* Ru-Co-Al compound Ru₃CoAl₄ (#139), (100) slab, 6.2 Å film: r2SCAN average nearest-neighbour interatomic distance 2.528 Å, separation of the film's two opposite outermost atomic planes 4.210 Å, shortest interatomic distance 2.521 Å
* Cr-Al compound Cr₂Al₃ (#213), (001) slab, 8.1 Å film: PBEsol (remark: doubtful) average nearest-neighbour interatomic distance 2.486 Å, separation of the film's two opposite outermost atomic planes 7.444 Å, shortest interatomic distance 2.238 Å
* rubidium gold iodide Rb₃AuI₂ (#139), (100) slab, 5.1 Å film: HSE06 average nearest-neighbour interatomic distance 3.486 Å, separation of the film's two opposite outermost atomic planes 2.791 Å, shortest interatomic distance 3.409 Å
* TiLiSi₂O₆ clinopyroxene (#15), (001) slab, 5.0 Å film: r2SCAN average nearest-neighbour interatomic distance 1.669 Å, separation of the film's two opposite outermost atomic planes 4.051 Å, shortest interatomic distance 1.559 Å